OFR2 gives neutral Cl on the N site in tetragonal RbNiC₂N₂Cl (#139) (28-atom simulation cell) a net spin moment of the cell of 4 μB and a largest spin moment on one atom of 1.523 μB.